Computed values

Task: estimate the rev-vdW-DF2 result for atomic N on CO-precovered Mo(110) (10.7 CO/nm²) (1.12 nm² cell).
Answer: shortest N-Mo distance (adsorbate N, surface Mo) 1.95 angstrom